First-principles data

Bi2NiTiO6 in R3, No. 146 by r²SCAN+U → atomic volume 12.5 Å^3/atom